r2SCAN on HSE06 geometries gives a Sc substitutional on Hf paired with interstitial Cu in monoclinic HfO2 [#14] (charge -1, spin 1/2, about C1 symmetry, nucleus: Cu with 3 O at 1.94 to 2.27 Å, 1 Sc at 2.58 Å and 3 Hf at 2.58 to 2.75 Å, part of the defect and with the most spin) (remark: transition-metal guests' couplings missed their lab check; this charge is never the stable one) a ⁶³Cu isotropic hyperfine constant of 2035 MHz and an anisotropic part (A∥ − A_iso)/2 of the ⁶³Cu hyperfine interaction of 44.9 MHz.